According to DFT (r2SCAN), BeInAlTeSe3 (P1) has an average electron effective mass of 0.20 mₑ.

According to DFT (LDA), Al2PTaO8 (Cmmm) (remark: doubtful) has an average electron effective mass of 0.88 mₑ.

According to DFT (r2SCAN), HfGeO4 (Cmmm) has an average electron effective mass of 0.37 mₑ.

According to DFT (r2SCAN), AlPSSe3 (P1) has an average electron effective mass of 0.70 mₑ.

According to r2SCAN+rVV10, Ca2HfSnO6 (C2/m) has an average electron effective mass of 0.55 mₑ.

At the AM05 level, Cd4HgSe2Te3 (Imm2) (remark: doubtful: the gap is so narrow that the bands may be inverted) shows an average electron effective mass of 0.03 mₑ.

According to DFT (r2SCAN), CaAl2Se3S (Ccc2) (remark: doubtful) has an average electron effective mass of 0.48 mₑ.

According to TASK, CuAgB2S4 (I-4) has an average electron effective mass of 0.51 mₑ.

According to DFT (r2SCAN), ordered Sn0.75Ge0.25S2 (P1) has an average electron effective mass of 0.39 mₑ.

At the DFT (LDA) level, LiZrPtGa (F-43m) shows an average electron effective mass of 1.93 mₑ.

At the r2SCAN+SOC level, AuCdAlS3 (Cm) shows an average electron effective mass of 0.20 mₑ.

According to DFT-PBEsol, Ga2LuAlS6 (R3) has an average electron effective mass of 0.22 mₑ.

At the DFT (r2SCAN) level, RaCaPd2O6 (P3m1) shows an average electron effective mass of 2.64 mₑ.

At the r2SCAN+rVV10 level, MgSc2HfO6 (R3) (remark: doubtful) shows an average electron effective mass of 2.21 mₑ.

At the r2SCAN+rVV10 level, NaAu2AlF6 (R-3) shows an average electron effective mass of 0.53 mₑ.

At the v2-sregTM level, Rb2SBr6 (Fm-3m) shows an average electron effective mass of 0.42 mₑ.

At the DFT (LDA) level, InGaAl2AsPSb2 (P1) (remark: doubtful) shows an average electron effective mass of 0.07 mₑ.

According to LMBJ, LaIn2BiS4 (P2/m) has an average electron effective mass of 0.25 mₑ.

According to SCAN+rVV10, K3YNb2O8 (P-3m1) has an average electron effective mass of 1.02 mₑ.

At the hybrid DFT (HSE06) level, Ba3GeO (Imma) shows an average electron effective mass of 0.17 mₑ.

According to GAM, CaInO6I (P312) has an average electron effective mass of 0.46 mₑ.

According to rVV10, InAsS3 (Cmc21) has an average electron effective mass of 0.28 mₑ.

At the TASK level, LiBeP (R-3m) shows an average electron effective mass of 0.31 mₑ.

According to HSE03, FrRuF6 (R-3m) (remark: doubtful) has an average electron effective mass of 6.57 mₑ.